DFT results

| compound | case | method | remark | result |
|---|---|---|---|---|
| Ga_Si defect near the interface of SiO₂ with the polar faces of Al₀.₂₅Ga₀.₇₅N | 2.0 Å from the N-face Al₀.₂₅Ga₀.₇₅N (0001̄) interface (interface 2) into the amorphous SiO₂, bonded to 1 N + 3 O | HISS | one site in one model; not converged with the cell's size; a broken-symmetry spin state; the same calculation in HSE06 missed its lab check | (+1/0) charge transition level above the VBM of Al₀.₂₅Ga₀.₇₅N 0.29 eV |
| Ga dangling bond (backed by three N) with added NH2 near the interface of Al2O3 on Al0.25Ga0.75N(0001) | interface 1 (Al₂O₃ on Ga-polar Al₀.₂₅Ga₀.₇₅N(0001)), 0.8 Å into the Al₀.₂₅Ga₀.₇₅N | HISS | one site in one model; a lower structure may be missing; the passivant also bonds to other atoms; its depth differs with its charge; the same calculation in HSE06 missed its lab check | (+2/0) charge transition level above the VBM of Al₀.₂₅Ga₀.₇₅N 1.09 eV |
| V_N near the interfaces of Si₃N₄ on polar-terminated Al₀.₂₅Ga₀.₇₅N | 5.0 Å on the a-Si₃N₄ side of interface 1, Al₀.₂₅Ga₀.₇₅N(0001) metal face, site bonded to 3 Si atoms | HISS | one site in one model; a metastable level in HSE06; includes a wider rearrangement of the stack; the carrier is trapped on other atoms nearby; its rebonding leaves an atom further out short of a bond; the same calculation in HSE06 missed its lab check | (+3/+2) charge transition level above the VBM of Al₀.₂₅Ga₀.₇₅N 1.44 eV |